DFT results

Crystal; Case; Functional; Net spin moment of the cell [μB]; Largest spin moment on one atom [μB]
gasparite-(La) (LaAsO₄); neutral vacancy on the As sublattice (V_As), 24-atom host supercell; r2SCAN+D3(BJ)-ATM; 1; 0.313